Calculations on a single Mg adatom at a B-type step on Mg(0001) with RPBE (remark: the same calculation in r2SCAN+rVV10 missed its lab check on barriers) yield a diffusion barrier for hops on the terrace above the step of 0.013 eV, a step-edge diffusion barrier (hopping along the step's foot) of 0.147 eV, an activation energy for hopping down over the step edge, starting at the upper edge of 0.059 eV, an E_ES (hopping), descent saddle relative to terrace saddle of 0.046 eV, an activation energy for step descent via the exchange mechanism, starting at the upper edge of 0.009 eV and an Ehrlich–Schwoebel barrier for exchange (step-descent saddle energy minus terrace saddle energy) of -0.004 eV.
With HISS, we obtain for La at the Hf position (La_Hf) in tetragonal HfSiO4 (I4_1/amd, tetragonal) (spin-polarized, total moment 2 μB at charge state +1 and 1 μB at charge state 0) (remark: such values missed their lab check) a reorganisation energy λ for q = +1, starting at the q = 0 equilibrium geometry of 1.04 eV, a S_HR in charge state +1, from the geometry of charge state 0 of 29, an accepting-mode phonon energy ħΩ for charge state +1, along the +1/0 configuration coordinate of 28 meV, a reorganisation energy λ for q = 0, starting at the q = +1 equilibrium geometry of 1.83 eV, a S_HR in charge state 0, from the geometry of charge state +1 of 52 and an accepting-mode phonon energy ħΩ for charge state 0, along the +1/0 configuration coordinate of 31 meV.
With DFT (PBEsol), we obtain for the band of the C-H stretch of CH2 bonded to two C (the lower in wavenumber of 2 such; one mode per cell) at the reacting site after the step Ru(chd)(CO)3 → Ru(chd)(CO)2* + CO (chd = 1,3-cyclohexadiene) on hydroxylated α-Al2O3(0001) slab bearing 15.3 bridging OH per square nanometer of surface (simulation cell of 1.4 nm²) (remark: the product may have lower forms) an avg. bond length (stretching bonds) of 1.108 Å.
Calculations on a Cl atom (bonded to Zr; one of 3 alike) of intact adsorbed ZrCl4 on unpassivated germanium (100) in the p(2×2) tilted-dimer structure (θ = 0.78 nm⁻²) with PBEsol ΔSCF on r2SCAN+rVV10 geometries (remark: its lab check passed, but had no case like this) yield a binding energy E_b of the chlorine 2p3/2 level with respect to the vacuum level of the surface without adsorbates (calibrated to one measured line) of 203.22 eV.
With HSE06 (partly with r2SCAN force constants) + T-matrix and Boltzmann transport, we obtain for Cd at the In position (Cd_In) in zinc-blende InAs (F-43m, cubic) (defects of charge -1, ignoring scattering from mobile carriers) (remark: the same calculation in r2SCAN missed its lab check on dopants that give free carriers; the defect's scattering is probably a little low) a defect concentration for a 10% reduction in lattice thermal conductivity at 300 K of 4.6e+19 cm^-3.
Calculations on the Si–Si complex (Si_B–Si_B) in hexagonal BN (at the measured lattice, charge +1, spin 1/2, about C1 symmetry, nucleus: Si with 4 N at 1.65 to 1.93 Å, part of the defect, 2.81 Å from the atom with the most spin) with DD-PBE0 on HSE06 geometries (remark: the isotropic part lacks core polarization) yield a ²⁹Si a_iso of 2.78 MHz and an anisotropic ²⁹Si hyperfine constant b (A∥ = a + 2b) of -0.74 MHz.
With HSE06 hybrid DFT, we obtain for Sn at the P position (Sn_P) in cubic ordered Ga0.25Al0.75P (P-43m, cubic) (ordered alloy) (remark: a charge may not be stable; not checked against measurements) a charge-state transition level (2+/+) referenced to the VBM of 0.06 eV and a charge-state transition level (2+/+) under the CBM of 2.24 eV.
With rev-vdW-DF2//r2SCAN+rVV10, we obtain for the etch reaction SrF2(s) + NH3(g) → SrF(NH2)(g) + HF(g) of bulk SrF2 crystal (Fm-3m) (remark: only r2SCAN+rVV10 has a lab check's verdict) an overall reaction energy per removed atom of 5.84 eV.